DFT results

When KPaPd2Sb2 (P-3m1) is calculated with r2SCAN+rVV10, the nearest-neighbour Pd–Sb distance is 2.65 Å, the nearest-neighbour Pa–Pd distance is 3.05 Å and the nearest-neighbour K–Sb distance is 3.58 Å. We ran r2SCAN on the Rh-Zn-Sn compound Rh3Zn2Sn (P-3m1) and found that its nearest-neighbour Rh–Zn distance is 2.58 Å and its nearest-neighbour Rh–Sn distance is 2.65 Å. We ran r2SCAN on KRe7O25P2 (Cm) and found that its nearest-neighbour P–O distance is 1.52 Å, its nearest-neighbour Re–O distance is 1.80 Å and its nearest-neighbour K–O distance is 2.60 Å. When sodium zinc fluoride (Na2ZnF5) (Immm) is calculated with r2SCAN, the nearest-neighbour Zn–F distance is 1.92 Å and the nearest-neighbour Na–F distance is 2.32 Å. When C12H11ClO4S (P-1) is calculated with r2SCAN+rVV10, the nearest-neighbour C–H distance is 1.08 Å, the nearest-neighbour C–O distance is 1.21 Å, the first-neighbor distance r(C–C) is 1.36 Å, the nearest-neighbour O–S distance is 1.50 Å and the nearest-neighbour C–Cl distance is 1.75 Å. When C13H14Cl2CoN2 (P2_1/m) is calculated with r2SCAN+rVV10, the nearest-neighbour H–C distance is 1.08 Å, the nearest-neighbour N–C distance is 1.34 Å, the first-neighbor distance r(C–C) is 1.38 Å, the nearest-neighbour N–Co distance is 2.01 Å and the nearest-neighbour Co–Cl distance is 2.24 Å. We ran r2SCAN on sodium gadolinium mercury fluoride (NaGdHgF6) (P3) and found that its nearest-neighbour Na–F distance is 2.28 Å, its nearest-neighbour Gd–F distance is 2.32 Å and its nearest-neighbour Hg–F distance is 2.39 Å. When magnesium gallium vanadium oxide (MgGaVO4) (P4_1) is calculated with r2SCAN+U, the nearest-neighbour Ga–O distance is 1.97 Å, the nearest-neighbour Mg–O distance is 1.97 Å and the nearest-neighbour V–O distance is 1.99 Å. When PbTiP2O8 (C2/c) is calculated with r2SCAN, the nearest-neighbour P–O distance is 1.52 Å, the nearest-neighbour Ti–O distance is 1.88 Å and the nearest-neighbour Pb–O distance is 2.55 Å. We ran r2SCAN on calcium palladium germanide (CaPdGe) (Pnma) and found that its nearest-neighbour Pd–Ge distance is 2.58 Å and its nearest-neighbour Ca–Pd distance is 3.03 Å. When C19H13ClO (Pc) is calculated with r2SCAN+rVV10, the nearest-neighbour C–H distance is 1.08 Å, the nearest-neighbour C–O distance is 1.23 Å, the first-neighbor distance r(C–C) is 1.35 Å and the nearest-neighbour C–Cl distance is 1.74 Å. We ran r2SCAN+rVV10 on Hg3(SO4)2(OH)2·H2O (C2/c) and found that its nearest-neighbour H–O distance is 0.98 Å, its nearest-neighbour S–O distance is 1.47 Å and its nearest-neighbour Hg–O distance is 2.08 Å. We ran r2SCAN on the Eu-Ni-Al compound EuNiAl9 (P6_3/mmc) and found that its nearest-neighbour Ni–Al distance is 2.47 Å and its nearest-neighbour Eu–Al distance is 3.29 Å. We ran r2SCAN on strontium aluminum tin germanide (Sr3Al2SnGe) (Imm2) and found that its first-neighbor distance r(Al–Al) is 2.54 Å, its nearest-neighbour Al–Ge distance is 2.60 Å, its nearest-neighbour Al–Sn distance is 2.69 Å, its nearest-neighbour Sr–Al distance is 3.32 Å and its nearest-neighbour Sr–Sn distance is 3.41 Å. We ran r2SCAN on Ba2Fe5Ge4 (P-1) and found that its nearest-neighbour Fe–Ge distance is 2.40 Å, its first-neighbor distance r(Fe–Fe) is 2.44 Å and its nearest-neighbour Ba–Ge distance is 3.30 Å. We ran r2SCAN on TlAg2ScF6 (R-3) and found that its nearest-neighbour Sc–F distance is 2.02 Å, its nearest-neighbour Ag–F distance is 2.33 Å and its nearest-neighbour Tl–F distance is 2.73 Å.